Computed values

## FePt3 (P63/mmc), neutral Fe vacancy, 24-atom cell, Pt-rich
vdW-DF2 results
remark: doubtful: it includes the strain energy of another functional's geometry
E_f: 0.0 eV